At the r2SCAN on HSE06 geometries level, the nitrogen–nitrogen complex (N_O–N_O) in theta-Al2O3 (charge -1, spin 1/2, on the O site with 3 Al at a mean 1.79 Å and the O site with 3 Al at a mean 1.79 Å, about C2h symmetry, nucleus: O with 4 Al at 1.80 to 2.05 Å, 2.79 Å from the atom with the most spin, mean of 4 alike) (remark: this charge is never the stable one) shows a ¹⁷O nuclear quadrupole coupling e²Qq/h of 1.19 MHz and an atomic spin population (Voronoi partitioning) of -0.003 electrons.